First-principles data

crystal, space group, functional, ⟨d⟩ from the Bi site to its 12 NNs [angstrom]
Ag4Bi, No. 12, r²SCAN, 3.070